Calculated properties

[LAK on r2SCAN geometries] a-InGaZnO4, O atom (bonded to 1 In, 2 Ga and 1 Zn; 2.60 Å from the defect) at an O vacancy holding one H (charge +1; as H on metal; the missing O was bonded to 1 In, 1 Ga and 1 Zn; nearest metals Zn at 2.0 Å, Ga at 2.0 Å, In at 2.5 Å, Ga at 2.7 Å and Ga at 3.1 Å) (remark: such values missed their lab check; a learned potential made the glass): ¹⁷O quadrupolar coupling constant C_Q = 3.06 MHz